Calculated properties

[r²SCAN] low-density a-InGaZnO4 (ρ = 5.24 g/cm³), In atom (neighbours O at 2.05, 2.17, 2.18, 2.19, 2.29 and 2.60 Å; nearest metal Zn at 3.14 Å; 4.47 Å from the defect) at an O vacancy (charge +1; the missing O was bonded to 2 Ga and 1 Zn; nearest metals Ga at 1.8 Å, Ga at 1.8 Å, Zn at 2.2 Å, Ga at 3.2 Å and In at 3.4 Å) (remark: not checked against measurements; a learned potential made the glass; this method's Ga and In couplings were 30 to 70% too small in two measured radicals; the isotropic part lacks core polarization; this form is never the stable one in HSE06): ¹¹⁵In isotropic hyperfine coupling constant = 93.3 MHz, weakest principal hyperfine coupling to the indium-115 nucleus = 90.8 MHz, principal ¹¹⁵In hyperfine coupling constant of intermediate magnitude = 91.0 MHz, largest-magnitude eigenvalue of the In-115 hyperfine matrix = 98.0 MHz